First-principles data

Q: What does DFT-PBEsol give for the (1 0 0) face of PtBaSi$_{3}$ (I4mm, no. 107) (slab thickness = 8.8 Å)?
A: The surface formation energy is 0.99 J/m^2.

Task: estimate the CHGNet 0.3.0 (machine-learned potential) result for the (0001) face of NbGe$_{2}$ (P6$_{2}$22, no. 180) (slab thickness = 4.5 Å).
Answer: surface formation energy 0.74 J/m^2

Q: What does DFT-PBEsol give for the (0 1 0) face of CuBa$_{2}$O$_{3}$ (Immm, no. 71) (slab thickness = 8.2 Å)?
A: The surface formation energy is 0.70 J/m^2.

Q: What does DFT-PBEsol give for the (1 0 0) face of ordered In$_{0.5}$Al$_{0.5}$P (P$\bar{4}$m2, no. 115) (slab thickness = 6.0 Å)?
A: The surface formation energy is 0.88 J/m^2.